Calculated properties

Calculations on Ta2NbMoSe8 [No. 44] (+3.6% biaxial strain in the (010) plane) with PBE+D3(BJ) yield a lattice parameter a of 3.512 Å, a unit cell dimension b of 24.87 Å, a unit cell dimension c of 6.085 Å, a mass density of 7.388 g/cm^3, an average nearest-neighbour interatomic distance of 2.596 Å and a shortest Mo–neighbor distance in the first coordination shell of 2.567 Å. With DFT (PBE), we obtain for CoPtPdNi [Cmmm] (+1.5% uniaxial strain along [001]) a lattice parameter a of 7.443 Å, a unit cell dimension b of 10.67 Å, a unit cell dimension c of 2.724 Å, a mass density of 12.88 g/cm^3, an average nearest-neighbour interatomic distance of 2.566 Å and a shortest Pd–neighbor distance in the first coordination shell of 2.573 Å. With DFT (PBEsol), we obtain for Mg2Zn3O5 [Imm2] (+3.6% biaxial strain in the (010) plane) a lattice parameter a of 3.349 Å, a unit cell dimension b of 15.62 Å, a unit cell dimension c of 4.723 Å, a mass density of 4.366 g/cm^3, an average nearest-neighbour interatomic distance of 1.991 Å and a shortest Zn–neighbor distance in the first coordination shell of 1.985 Å. With DFT (PBEsol), we obtain for Mg2GaAl3O8 [No. 8] (+0.75% uniaxial strain along [010]) a lattice parameter a of 16.86 Å, a unit cell dimension b of 3.136 Å, a unit cell dimension c of 5.370 Å, a mass density of 3.851 g/cm^3, an average nearest-neighbour interatomic distance of 1.905 Å and a shortest Al–neighbor distance in the first coordination shell of 1.760 Å. With PBE+D3(BJ), we obtain for ZrWAg2S4 [P3m1] (at 1 GPa) a lattice parameter a of 3.283 Å, a unit cell dimension c of 15.39 Å, a mass density of 7.157 g/cm^3, an average nearest-neighbour interatomic distance of 2.457 Å, a shortest W–neighbor distance in the first coordination shell of 2.424 Å and a longest W bond length in the first coordination shell of 2.464 Å. Calculations on CoNi3GeSi3 [No. 6] (-2.4% biaxial strain in the (001) plane) with DFT-LDA yield a lattice parameter a of 5.052 Å, a unit cell dimension b of 3.147 Å, a unit cell dimension c of 5.790 Å, a mass density of 7.070 g/cm^3, an average nearest-neighbour interatomic distance of 2.239 Å and a shortest Si–neighbor distance in the first coordination shell of 2.216 Å. With DFT (PBEsol), we obtain for Fe3Pt2Ni3 [Pmmm] (+1% biaxial strain in the (010) plane) a lattice parameter a of 3.669 Å, a unit cell dimension b of 3.626 Å, a unit cell dimension c of 7.302 Å, a mass density of 12.54 g/cm^3, an average nearest-neighbour interatomic distance of 2.571 Å and a shortest Pt–neighbor distance in the first coordination shell of 2.566 Å. With DFT-LDA, we obtain for Hf2AlTiC4 [No. 47] a lattice parameter a of 3.155 Å, a unit cell dimension b of 4.397 Å, a unit cell dimension c of 6.337 Å, a mass density of 9.063 g/cm^3, an average nearest-neighbour interatomic distance of 2.197 Å and a shortest Hf–neighbor distance in the first coordination shell of 2.200 Å. Calculations on ZrW2TiSi4 [No. 25] (at 8 GPa) with r2SCAN meta-GGA yield a lattice parameter a of 3.147 Å, a unit cell dimension b of 7.809 Å, a unit cell dimension c of 4.851 Å, a mass density of 8.625 g/cm^3, an average nearest-neighbour interatomic distance of 2.560 Å and a shortest Si–neighbor distance in the first coordination shell of 2.527 Å. With DFT (PBEsol), we obtain for AgPd2AuIn2 [No. 156] (+1.6% biaxial strain in the (11-20) plane) a lattice parameter a of 4.601 Å, a unit cell dimension c of 5.761 Å, a mass density of 11.95 g/cm^3, an average nearest-neighbour interatomic distance of 2.753 Å, a shortest Ag–neighbor distance in the first coordination shell of 2.740 Å and an out-of-plane strain ε⊥ for the (11-20) orientation of -1.719 %. With DFT (PBE), we obtain for Ti2Cr3Si [No. 194] a lattice parameter a of 4.792 Å and a unit cell dimension c of 8.074 Å. Calculations on CaZrPd4Bi2 [No. 166] with DFT (PBEsol) yield a lattice parameter a of 4.768 Å, a unit cell dimension c of 24.00 Å, a mass density of 10.28 g/cm^3, an average nearest-neighbour interatomic distance of 2.788 Å, a shortest Zr–neighbor distance in the first coordination shell of 2.666 Å and a longest Zr bond length in the first coordination shell of 2.848 Å.